DFT results

Compound	Symmetry	Case	Method	Result
RuNb2	P-3m1, no. 164	at 4 GPa	r²SCAN	lowest optical phonon at the zone centre (negative if imaginary) 175.2 cm⁻¹
Mg8SeSTe6	Pm, no. 6	-2% uniaxial strain along [010]	PBEsol	lowest optical phonon at the zone centre (negative if imaginary) 36.19 cm⁻¹
HfTiC2	R-3m, no. 166	-	PBEsol	lowest optical phonon at the zone centre (negative if imaginary) 205.5 cm⁻¹; resistivity from phonons at 300 K (in the basal plane) 14.82 μΩ cm; resistivity from phonons at 300 K (along c) 13.07 μΩ cm; electron-phonon coupling constant λ 0.207; electrons' mean free path at 300 K 20.11 nm
CoTi3	Immm, no. 71	+1.5% shear strain between [100] and [001]	PBEsol	lowest optical phonon at the zone centre (negative if imaginary) 146.0 cm⁻¹